Compound, Space group, Theory, Remark, Heat of formation [eV per atom]
Nb3Rh, Pm-3n, SG4, -, -0.29
orthorhombic CsKTlTaSe4, I222, r2SCAN, -, -1.14
orthorhombic titanium tungsten phosphide TiWP, Pmmn, PBEsol, -, -0.68
tetragonal barium arsenide Ba2As, I4/mmm, PET-MAD-S 1.6 (machine-learned potential), -, -1.09
Cu6GaGe, P-6m2, LDA, -, -0.07
tetragonal intermetallic TaNi6In, P4/mmm, r2SCAN+rVV10, -, -0.25
monoclinic Sn2Cd2STe2Se, Pm, r2SCAN, doubtful: it includes the strain energy of another functional's geometry, -0.39
tetragonal LiBa2NTe, P4/mmm, PET-OMAD-S (machine-learned potential), -, -0.95